DFT results

| compound | space group | functional | RPA underestimation of the cohesive energy [eV/atom] |
|---|---|---|---|
| Ca₂Mg(CO₃)₃ | P31c, No. 159 | derived from diffusion Monte Carlo on cohesion (with LDA's fixed nodes) and from the RPA on formation and cohesion (on r2SCAN's orbitals) | 0.31 |